a CuInP2S6-type monolayer of CuScP2Se6, relaxed from a polar start, dipole pointing up | r2SCAN+rVV10 (remark: this method missed its lab check; another form is lower than the polar one) | height of the mobile cation above the layer's middle 1.141 Å